Simulation summary

Crystal & Space group & Theory & Remark & E_f [eV/atom] \\
\hline
Ba2AgP & R-3m & LDA & doubtful: it includes the strain energy of another functional's geometry & -0.56 \\